First-principles data

Calculations on a neutral Sb vacancy in SbSiTe3 in R-3 with r²SCAN+rVV10 with the RPA's correction yield an antimony vacancy energy E_vac with the random-phase approximation (RPA) correction of 1.08 eV.